Calculated properties

With DFT-r2SCAN, we obtain for the (101̄2) surface plane of Ca₃Sc₂Sn₃ (P6₃/mcm) a surface energy γ of 0.79 J/m2.
With DFT-r2SCAN, we obtain for the (202̄1) surface plane of KPt₄Cu (P6̄m2) a surface energy γ of 1.32 J/m2.
With r2SCAN+rVV10, we obtain for the (010) surface plane of MgCd₂Se₃ (Imm2) a surface energy γ of 0.49 J/m2.
Calculations on the (111̄) surface plane of V₇Mn₆Fe₂ (P2/m) with DFT-r2SCAN yield a surface energy γ of 2.26 J/m2.
With DFT-r2SCAN, we obtain for the (0001) surface plane of LaTi₆N₉ (P3̄1m) a surface energy γ of 1.11 J/m2.
Calculations on the (010) surface plane of Al₃VO₆ (P2/c) with r2SCAN+U yield a surface energy γ of 1.89 J/m2.
With DFT-r2SCAN, we obtain for the (150) surface plane of MgAl₃SnN₅ (C222₁) a surface energy γ of 2.17 J/m2.
With DFT-r2SCAN, we obtain for the (110) surface plane of Cu₁₆Cd₇PdSi₈Te₈S₂₄ (Cm) a surface energy γ of 0.42 J/m2.
Calculations on the (101̄4) surface plane of Ba₆Pd₅ (R3̄) with DFT-r2SCAN yield a surface energy γ of 0.38 J/m2.
With DFT-r2SCAN, we obtain for the (101) surface of anatase-type SnO2 (I41/amd) a surface energy γ of 1.03 J/m2.
With DFT-PBEsol, we obtain for the (103) surface plane of AcNi₂B₂ (I4/mmm) (no spin) a surface energy γ of 1.50 J/m2.
Calculations on the (010) surface of LiSiB6 (Imma) with DFT-r2SCAN yield a surface energy γ of 1.95 J/m2.
Calculations on the (100) surface plane of TiTaVCo₃Ge₂Bi (Cm) (no spin) with DFT-r2SCAN (remark: may be polar) yield a surface energy γ of 1.86 J/m2.
With DFT-r2SCAN, we obtain for the (132) surface plane of SrBiCuS₃ (Cmcm) a surface energy γ of 0.46 J/m2.
Calculations on the (101) surface plane of Zn₄AsS₂Cl (I4̄) with DFT-r2SCAN yield a surface energy γ of 0.52 J/m2.
With DFT-r2SCAN, we obtain for the (021) surface of ZrAlSi (Cmcm) a surface energy γ of 1.53 J/m2.